DFT results

alpha-Al2O3, interstitial Cu atom complexed with Mg substituting for Al (Cu_i–Mg_Al), charge -1, spin 1/2, about C3 symmetry, nucleus: Cu with 2 Al at 2.12 to 2.35 Å and 6 O at 2.14 to 2.18 Å, part of the defect, 2.12 Å from the atom with the most spin by HSE06 (remark: transition-metal guests' couplings missed their lab check; this charge is never the stable one) → principal ⁶³Cu hyperfine value (smallest in size) 2169 MHz, principal ⁶³Cu hyperfine value (middle in size) 2169 MHz, principal ⁶³Cu hyperfine value (largest in size) 2407 MHz, core-polarization part of the isotropic ⁶³Cu hyperfine coupling 7.20 MHz